[r2SCAN] NbAuZnAl (Pmmm): average interband ε₂ between 800 and 2500 nm = 20